Computed values

We ran r2SCAN+rVV10 on Re4As6Se3 (space group R3m) and found that its bulk elastic modulus is 112 GPa.
We ran r2SCAN on Tl2Hf5N3 (space group R-3m) and found that its bulk elastic modulus is 170 GPa.
When Rb4SrI6 (space group R-3c) is calculated with r2SCAN+rVV10, the bulk elastic modulus is 12 GPa.
We ran r2SCAN on La3CdAlS7 (space group P6_3) and found that its bulk elastic modulus is 57 GPa.
When Ta7S12 (space group C2/m) is calculated with r2SCAN+rVV10, the bulk elastic modulus is 72 GPa.
When Cu3(AsO4)2 (space group P-1) is calculated with r2SCAN, the bulk elastic modulus is 68 GPa.
We ran r2SCAN on Sc3MgC4 (space group Immm) and found that its bulk elastic modulus is 98 GPa.
We ran PBEsol on Sc2FeSi2 (space group C2/m) and found that its bulk elastic modulus is 129 GPa.